DFT results

compound; system; method; remark; result
aqueous reaction Si(NH2)(OH)2-N(SiH3)2 + H2F3⁻ (Si–N scission, SiN_x cluster model); plus 3 explicit H2O, etchant conc. 1 M, proceeding associatively; LC-ωPBE-D3(BJ)/SMD//B3LYP-D4; this method missed its lab check; "relative free energy ΔG of the adduct INT3 at 25 °C with the separated reactants as reference -29.4 kJ/mol; Gibbs free energy of the product complex relative to the separated reactants at 25 °C -61.7 kJ/mol"
aqueous-phase scission of the zirconium–oxygen bond in Zr(OH)3-OZr(OH)3 (a molecular model for ZrO2) by H3PO4; 2 extra explicit H2O, [etchant] = 1 M, incoming ligand coordinates to the metal first; ωB97M-V/SMD//B3LYP-D4; "this method missed its lab check; includes the metal's uptake of water; the metal may hold too few waters; forms with a further bridge, which can be much lower, were left out"; "free energy of intermediate 3 with respect to the isolated reactants at 25 °C (bond not yet cleaved, metal bearing a new group other than water) -140.4 kJ/mol; Gibbs free energy change at 25 °C on going from the separated reactants to transition state 4 (breaking of the Zr-O bond) -89.8 kJ/mol; Gibbs free energy of the product complex relative to the separated reactants at 25 °C -92.5 kJ/mol"